Calculated properties

Compound & Symmetry & Method & Volume [Å3/atom] \\
\hline
CaBiSiS4 & P4/nnc & r2SCAN meta-GGA & 28.8 \\
YBiO4 & P2/c & r2SCAN+rVV10 & 13.0 \\
Pb4Ta6O19 & I23 & r2SCAN meta-GGA & 14.8 \\
CuNiSe4 & P21/c & r2SCAN meta-GGA & 18.6 \\